{"formula": "the gas-phase dissociative ionization e⁻ + SeMeCl → SeCl⁺ + CH3 + 2 e⁻", "xc": "r2SCAN-D4//ωB97X-D3(BJ)", "remark": "not checked against measurements", "thermochemical threshold energy at 0 K [eV]": 11.65}
{"formula": "the gas-phase dissociative electron attachment e⁻ + SiH2(NiPr2) → SiH2 + NiPr2⁻", "xc": "PBE0-D3(BJ)//ωB97X-D3(BJ)", "remark": "not checked against measurements", "thermochemical threshold energy at 0 K [eV]": 2.38}